DFT results

With DFT (r2SCAN), we obtain for the V(O)[0] defect in cubic CdO (#223) (periodic cell with 24 atoms) an onset of strong absorption (10 per μm) of 1.430 eV, a reflectance at 589 nm of 21.21 %, a refractive index at 589 nm of 2.228, an extinction coefficient at 589 nm of 0.944, a refractive index at 193 nm of 1.629 and an extinction coefficient at 193 nm of 0.526.
With hybrid DFT (HSE06), we obtain for CuGaTeS (Cc) an onset of strong absorption (10 per μm) of 2.483 eV, a reflectance at 589 nm of 29.71 %, a refractive index at 589 nm of 3.385, an extinction coefficient at 589 nm of 0.183, a refractive index at 193 nm of 2.345 and an extinction coefficient at 193 nm of 2.034.
Calculations on triclinic Ga₂Al₃InN₆ (#1) with GW (G0W0@HSE06) yield an onset of strong absorption (10 per μm) of 4.858 eV, a reflectance at 589 nm of 13.26 %, a refractive index at 589 nm of 2.145, an extinction coefficient at 589 nm of 0.000, a refractive index at 193 nm of 2.623 and an extinction coefficient at 193 nm of 0.426.
Calculations on Bi3Sb5O14 (P1) with DFT (r2SCAN) yield an onset of strong absorption (10 per μm) of 3.375 eV, a reflectance at 589 nm of 16.80 %, a refractive index at 589 nm of 2.376, an extinction coefficient at 589 nm of 0.157, a refractive index at 193 nm of 2.312 and an extinction coefficient at 193 nm of 1.374.